Calculations on a neutral Ba vacancy (next to 4 Ba and 4 Ca) in Ba9SrCa2 (space group P4/mmm) (24-atom cell, from the pure elements) with MACE-MPA-0 (machine-learned potential) yield a defect formation energy of 0.96 eV.
Calculations on Au substituting for Mg in Mg2CdS2Se (space group Cmc21) (1 in 12) with PBEsol yield a substitutional energy of 3.91 eV.
Calculations on a Li<sub>5</sub>ReN<sub>4</sub>(010) slab (space group Pmmn, no. 59) (slab thickness = 6.7 Å) with PBEsol yield an ionization potential (IP) of 3.98 eV.
Calculations on a two-dimensional crystal of arsenic triselenide (As<sub>2</sub>Se<sub>3</sub>) (space group C2/m, no. 12) (layer count 1) with PBEsol+D3 yield a calculated bandgap of 0.62 eV. When bulk As2Se3 (amorphous) is measured, the optical gap is 1.8 eV (300 K, optical absorption).
Calculations on Co2Ge3 (space group C2/c) with PBEsol yield a volume of 14.4 Å³/atom.
With PBEsol, we obtain for a KMg<sub>2</sub>Cd<sub>2</sub>As<sub>3</sub>(11-20) slab (space group R-3m, no. 166) (slab thickness = 11.0 Å) an electron affinity of 3.78 eV.
Calculations on Y<sub>Sc</sub> in scandium monosulfide (ScS) (space group P6<sub>3</sub>/mmc, no. 194) (sublattice concentration 1/18) with LDA yield an electronic DOS in a window of about ±0.4 eV centered on the Fermi energy of 0.608 states/eV per atom.
With HSE06, we obtain for a neutral Pb vacancy (site 2 of 4) in Pb7STe6 (space group P-1) (28-atom cell, from the pure elements) (remark: doubtful: it includes the strain energy of another functional's geometry) a defect formation energy of 2.48 eV.
With mBEEF, we obtain for Bi<sub>Sb</sub> in Sc<sub>3</sub>Hf<sub>2</sub>Sb<sub>3</sub> (space group P6<sub>3</sub>/mcm, no. 193) (sublattice concentration 1/12) (remark: doubtful: it includes the strain energy of another functional's geometry) a substitutional energy of 0.81 eV.
With PBEsol, we obtain for La<sub>2</sub>YRhPd<sub>2</sub>Sn<sub>3</sub> (space group Amm2, no. 38) an electronic DOS in a window of about ±0.2 eV centered on the Fermi energy of 0.462 states/eV per atom, a G<sub>H</sub> of 42.61 GPa, a VRH Young's modulus of 112.1 GPa, a Poisson's ratio ν<sub>H</sub> in the Hill approximation of 0.316, a polycrystalline longitudinal sound velocity of 4.284 km/s and an isotropic aggregate V<sub>S</sub> of 2.224 km/s.
Calculations on PdNi<sub>2</sub> (space group P-3m1, no. 164) with PET-OMat-S (machine-learned potential) yield a single-crystal elastic constant C44 of 61.59 GPa, a Poisson's ratio ν<sub>H</sub> in the Hill approximation of 0.330, a polycrystalline longitudinal sound velocity of 5.332 km/s, an isotropic aggregate V<sub>S</sub> of 2.684 km/s and an elastic Debye temperature θ<sub>D</sub> of 386.4 K.
Calculations on Nb8Ru3IrCo12 (space group R-3m) with SevenNet-l3i5 (machine-learned potential) yield a compression modulus of 221 GPa.
Calculations on a SrYSe<sub>2</sub>F(100) slab (space group P4/nmm, no. 129) (slab thickness = 4.1 Å) with PBEsol yield a surface energy σ of 0.53 J/m².
With r²SCAN+SOC, we obtain for Ti<sub>4</sub>MoC<sub>5</sub> (space group R-3m, no. 166) an electronic DOS in a window of about ±0.4 eV centered on the Fermi energy of 0.247 states/eV per atom.
Calculations on Hf2ZrNbS8 (space group Pm) with HSE06+D3(BJ) yield an electronic DOS in a window of about ±0.4 eV centered on the Fermi energy of 0.223 states/eV per atom.
Calculations on Nb<sub>Pt</sub><sup>0</sup> (next to 12 Pt) in NbPt<sub>7</sub> (space group C2/m, no. 12) (Pt-rich case, periodic cell with 32 atoms) with optB88-vdW (remark: doubtful: it includes the strain energy of another functional's geometry) yield a defect formation energy of 0.73 eV.